SiO2(101) (α-cristobalite, 4.9 single silanols/nm²), band of the Hf-Cl stretch of Cl bonded to Hf (mixed with the Hf-O stretch of OH bonded to Hf and Sn; one mode per cell) at the reacting site after the step Sn-O-H* + HfCl4 → Sn-O-HfCl3* + HCl (earlier: SnCl4 binds at O-H and loses Cl as HCl, then H2O replaces the grafted group's Cl with OH, releasing HCl (three times)), 1.6 nm² cell by DFT-PBEsol (remark: the product may have lower forms) -> mean bond distance of the stretching bonds 2.312 Å